With r2SCAN, we obtain for MnCuAu (space group Pnma) a net spin moment of 1.36 μB/atom.